Computed values

- CoFe, (110) film, about 12 Å thick, with Al for the outermost Fe: DFT (LDA) magnetic moment per atom 1.46 μ_B/atom
- NiSi in Pmmn, (001) surface, 18.7 Å film: rVV10 computed bandgap energy 0.00 eV [experiment: bulk NiSi (Pnma): band gap 0 eV (metallic, no gap)]
- TiHfPbSrO6 in I-4: LDA+U V/N 12.5 A^3/atom
- yttrium orthoaluminate (YAlO3) in R-3c: DFT-PBE (remark: doubtful: it includes the strain energy of another functional's geometry) formation energy from the elements -3.27 eV/atom [experiment: YAlO3 (perovskite, Pnma): formation enthalpy -1813.4 kJ/mol (298 K)]